dihafnium sulfide [P6$_{3}$/mmc], -1.2% isotropic strain within the (10-10) plane / r²SCAN (remark: doubtful) / near-Fermi-level density of states (DOS, window half-width ≈ 0.2 eV): 0.386 states/eV per atom
BGa$_{2}$InSb$_{4}$ [Pm], +3% isotropic strain within the (001) plane / r²SCAN+D4 (remark: doubtful: the average over energy may be far from the value at the Fermi level itself, and can even change the other way) / near-Fermi-level density of states (DOS, window half-width ≈ 0.2 eV): 0.057 states/eV per atom